First-principles data

formula	symmetry	system	theory	remark	result
rhombohedral Al<sub>6</sub>C<sub>3</sub>N<sub>2</sub>(0001) slab	R-3m, no. 166	-	the study of adsorption in HSE06 (starting from r2SCAN's structures)	at this coverage	H adsorption energy (HSE06) 1.03 eV
Hf2CN	R-3m	(10-14) surface	the study of adsorption in HSE06 (starting from r2SCAN's structures)	-	H adsorption energy (HSE06) 0.22 eV; N adsorption energy (HSE06) 0.21 eV; ΔΔE_ads(H − N) from HSE06 hybrid DFT 0.01 eV